Calculated properties

A sheet of YZnPS (R-3m) (1 layer) was studied in LDA, where its theoretical band gap equals 0.95 eV.

NaLuRhSb (Imm2) was studied in HSE06, where its theoretical band gap equals 0.30 eV.

The (010) surface of Cu2HgGeSTe3 (Cm) (8.5 Å film) was studied in PBEsol, where its theoretical band gap equals 0.79 eV.

Within HSE06, the (10-10) MgSc2YZn4 surface (R-3m, rhombohedral) (5.4-Å-thick slab) is found to have a theoretical band gap of 0.00 eV.

Within r2SCAN, the (110) CrGa2Ir surface (Fm-3m, cubic) (10.7-Å-thick slab) is found to have a theoretical band gap of 0.00 eV.

Al3Au2CuHf3 (P-62m, hexagonal) was studied in HSE06, where its theoretical band gap equals 0.00 eV.

A film, in (010) orientation, of Ag2Ba4N (~12 Å thick, indexed on the ordered crystal's axes, outermost Ba replaced by Sr) was studied in HISS, where its theoretical band gap equals 0.00 eV.

the (010) Co2Ge3 surface (C2/c, monoclinic) (9.9-Å-thick slab) was studied in r2SCAN+rVV10, where its theoretical band gap equals 0.00 eV.

NbNi8 (I4/mmm) was studied in PBEsol, where its theoretical band gap equals 0.00 eV.

The (110) surface of V2Ru2Ga (Cmcm) (11.9 Å film) was studied in HSE06, where its theoretical band gap equals 0.00 eV.

Within GAM, Rh8W (I4/mmm, tetragonal) is found to have a theoretical band gap of 0.00 eV.

Within TM, the (001) surface of Pt8PdAl2 (C2/m) (11.9 Å film) is found to have a theoretical band gap of 0.00 eV.